## AlBaPdSr in R3m, rhombohedral, (11-20)-oriented surface, 11.0-Å-thick slab
LDA results
electron work function: 2.9 eV